{"compound": "ferroelectric orthorhombic hafnium dioxide", "system": "nearest-neighbor Al(Hf)–Sr(Hf) pair", "method": "HSE06", "remark": "the host may rearrange around Al_Hf–Sr_Hf(-1)", "net spin magnetic moment ms at defect charge -1 [μ_B]": 0}
{"compound": "4H-carborundum", "system": "nearest-neighbor Si(C)–C(i) pair", "method": "HSE06", "remark": "Si_C–C_i(+4) has rearranged away from the named sites; Si_C–C_i(+4) may not be converged", "net spin magnetic moment ms at defect charge +4 [μ_B]": 0}